Calculated properties

compound	symmetry	method	bulk modulus K [GPa]
O6 V1 Y3	Cmc21	r2SCAN+U	131
C14H12MnN2O6	P21/c	r2SCAN+rVV10	24
MgMn6P4	P-6m2	r2SCAN	117
Mg3 O7 Ti2	Cmc21	r2SCAN	170
Cu3 Zn1	Pm-3m	r2SCAN	149
La2PtZnIn	P21/m	r2SCAN	58
CaFeO2Cl	C2/m	r2SCAN+U	73
IrPt4	R-3m	r2SCAN	290